HfIr2In (space group I4/mmm), (100) surface, 6.4 Å film by r2SCAN+D3(BJ)+SOC (remark: doubtful: it includes the strain energy of another functional's geometry) => surface energy 2.55 J/m²
Mg5PdCu4(110) surface (space group No. 123), 8.8 Å thick film by HSE06 => work function 3.82 eV
RbIrPoO6 (space group No. 149) by HSE06 => net magnetic moment 0.22 μB per atom
BaRh2P2 (space group No. 139), neutral antisite rhodium on the phosphorus sublattice, 25-site supercell by SCAN => density of states within about 0.4 eV of the Fermi level 0.379 states/eV per atom
Ti3Al7(110) surface (space group No. 12), 15.0 Å thick film by EAM (force field) => surface energy 1.14 J/m²
NaCeSe2 (space group R-3m) by PBEsol => largest spin moment on one atom 0.926 μB
Cs2GeBr6(110) surface (space group No. 225), 11.3 Å thick film by HSE06 => calculated band gap 2.25 eV
CuZn2Al(100) surface (space group No. 139), 5.6 Å thick film by PET-OMAD-S (machine-learned potential) => surface energy 1.21 J/m²
ThIr2Ge2 (space group Cmme) by r2SCAN+rVV10 => density of states within about 0.4 eV of the Fermi level 0.463 states/eV per atom
NaTaN2(110) surface (space group No. 122), 7.5 Å thick film by r2SCAN+D3(BJ)-ATM => ionization potential 3.94 eV
Ga2Al3P4Sb (space group No. 44), sulfur-for-phosphorus substitution (site 3 of 4), sublattice concentration 1/12 by r2SCAN+D3(BJ) => substitution energy 0.41 eV
chalcopyrite-type CuPN2, nickel-for-copper substitution, sublattice concentration 1/16 by r2SCAN+rVV10 => net spin moment of the cell 1 μB, largest spin moment on one atom 0.882 μB
YbAl2 (space group Fd-3m), Cd substituting for Al, 1 in 16 by LDA => density of states within about 0.4 eV of the Fermi level 0.481 states/eV per atom
InGa2AlS6 (space group No. 15), neutral antisite indium on the aluminum sublattice, 40-atom simulation cell, with respect to the elemental phases by PET-OMat-S+D3(BJ) (machine-learned potential) => formation energy 1.25 eV
Mg3Zn4O7 (space group No. 12), neutral vacancy on the zinc sublattice (site 1 of 2), 42-atom simulation cell, with respect to the elemental phases by r2SCAN => formation energy 5.15 eV
Na2AuSn3 (space group No. 194), neutral antisite gold on the sodium sublattice (6-fold site), 24-atom simulation cell, with respect to the elemental phases by HSE06 (remark: doubtful: it includes the strain energy of another functional's geometry) => formation energy 1.29 eV